Simulation summary

| Crystal | Space group | System | measured | Method | Remark | Result |
|---|---|---|---|---|---|---|
| Sc2HfSe4 | Cmmm | - | - | PBEsol | - | theoretical density 6.44 g/cm³; formation energy with respect to competing phases 11 meV/atom; D(E_F) 0.43 per eV per atom |
| Pd₁₄AgSb | P4/mmm, tetragonal | point defect Hᵢ | - | BEEF-vdW | in a cell of 16 atoms | single-atom hydrogen binding energy in the host -0.05 eV; ΔV on adding one H atom 4.0 Å^3 |
| wurtzite-stannite Cu₂MgSiS₄ | - | gap: HSE06, wavelength: 589, thickness: 500 | - | r2SCAN with independent particles and HSE06's gap, where absorption reaches 1 per μm | - | photon energy at which the absorption coefficient reaches 1 μm⁻¹ 3.32 eV |
| Mn3Co4Si | R-3m | - | - | r2SCAN | - | maximum local magnetic moment 3.12 μB; volume magnetization μ_0M 1.69 T; spin polarization ratio at the Fermi energy (absolute value) 100 %; E(lowest non-FM order) − E(FM) 23 meV per magnetic atom |
| TmPd₂Si(201) surface | Pnma, orthorhombic | - | - | r2SCAN | - | work function φ 4.01 eV |
| fcc Fe | Fm-3m | - | Fe (fcc, Fm-3m): saturation moment per atom 2.5 μB (film, metastable fcc, epitaxial, high-spin, lattice constant 3.65 A) | r2SCAN | - | total magnetic moment per atom 2.81 μ_B/atom |
| Ni2InSbO6 | R3 | - | - | r2SCAN+U | - | E_f -1.58 eV per atom |
| SrCu₂GeS₄ | P3₂21, trigonal | - | - | r2SCAN | - | ion-clamped dielectric constant 6.95; frequency of the softest optical mode at the Brillouin-zone center 49 cm^-1; highest zone-centre phonon wavenumber with the longitudinal-optical (LO) correction 413 cm^-1 |
| MgSi₂₃(310) surface | Pm3̄n, cubic | - | - | r2SCAN | perhaps lowered by a distortion | E_surf 1.13 J/m² |
| NaHgAsO₄(010) surface | Cmcm, orthorhombic | - | - | r2SCAN | may be polar | E_surf 1.17 J/m² |
| Sm₃InS₆(021) surface | Cmc2₁, orthorhombic | - | - | r2SCAN | - | E_surf 0.65 J/m² |
| K₂TeSe₂ | Cmc2₁, orthorhombic | - | - | r2SCAN+rVV10 | - | degree of flatness of the equilibrium particle shape 1.04 |
| monoclinic Fe₄Al₁₃ | - | - | - | r2SCAN | - | shear modulus 85 GPa; elastic modulus (E) 207 GPa |
| SrAg₂SiSe₄ | I4̄2m, tetragonal | - | - | HSE06 | - | calculated minimum vertical gap between the valence and conduction bands 1.77 eV; calculated band-gap energy (incl. SOC) 0.94 eV; theoretical density 5.30 g/cm³; formation energy with respect to competing phases -5 meV/atom |
| HgTi₃N₂ | P6₃/mmc, hexagonal | face: (0 0 1), rich: N | - | r2SCAN | - | γ_(001) (most stable termination, N-rich limit) 0.91 J/m²; (001) work function (most stable termination, N-rich limit) 4.60 eV |
| Mg₄VO₅ | I4/m, tetragonal | - | - | HSE06 | - | maximum local magnetic moment 2.20 μB; volume magnetization μ_0M 0.00 T; E(lowest non-FM order) − E(FM) -41 meV per magnetic atom |
| Tl₂Hg₅Te₈ | I4̄m2, tetragonal | - | - | r2SCAN+rVV10 | - | mean atomic volume 35.2 Å3/atom |
| La₃BiO₆ | R3̄, rhombohedral | point defect Sᵢ | - | r2SCAN, against HSE06's band edges | - | acceptor energy level E_A measured from the top of the valence band 1.57 eV; deepest defect level measured from the nearest band edge 1.57 eV |
| Y₄ScN₄ | I4/m, tetragonal | - | - | r2SCAN | - | bulk elastic modulus 136 GPa |
| wurtzite MgTe | P63mc | (10-10) surface | - | r2SCAN | - | adsorption energy of intact CH₄ (r²SCAN) -0.13 eV |
| Zr2Ti2C3 | R-3m | (0001) surface | - | r2SCAN | - | adsorption energy of intact H₂O (r²SCAN) -0.71 eV |
| Tb2(CN2)3 | R-3c | ion: Cu, by: interstitial, directions: 1 | - | a search for hops corrected in HSE06 (with a learned potential, which alone relaxed some or all structures) | - | lowest barrier to long-range interstitial Cu migration with the HSE06 hybrid functional 0.758 eV |
| Ce2Ni21B6 | Fm-3m | (311) surface, no spin | - | r2SCAN | - | E_surf 2.20 J/m² |
| NiRh2Te2 | Ibam | - | - | r2SCAN | - | shear modulus 57 GPa; elastic modulus (E) 151 GPa |
| Hf₇Te | Fm3̄m, cubic | - | - | r2SCAN | - | bulk elastic modulus 109 GPa |
| ZnNiO₂ | R3̄m, rhombohedral | - | - | r2SCAN+U | - | mean atomic volume 9.4 Å3/atom |
| Ba2TiO4 | I4/mmm | - | Ba2TiO4 (P21/c): formation enthalpy -2243 kJ/mol (298 K) | r2SCAN+rVV10 | - | E_f -3.36 eV per atom |
| HfTa₂Te₆ | C2/m, monoclinic | - | - | r2SCAN+D4 | - | theoretical density 8.38 g/cm³; formation energy with respect to competing phases 41 meV/atom; D(E_F) 0.51 per eV per atom |
| Co₁₅Sn(CO₃)₁₆ | R3̄, rhombohedral | - | - | r2SCAN+U | - | theoretical density 4.23 g/cm³; formation energy with respect to competing phases 25 meV/atom |
| A15 Nb3Ga | Pm-3n | - | - | r2SCAN | - | theoretical density 8.40 g/cm³; formation energy with respect to competing phases 45 meV/atom; cohesive energy 5.77 eV per atom; D(E_F) 1.55 per eV per atom |
| Hf₃Se | Cmcm, orthorhombic | - | - | r2SCAN | - | total magnetic moment per atom 0.00 μ_B/atom |
| NaW₂O₆ | Fm3̄m, cubic | - | - | r2SCAN | - | total magnetic moment per atom 0.00 μ_B/atom |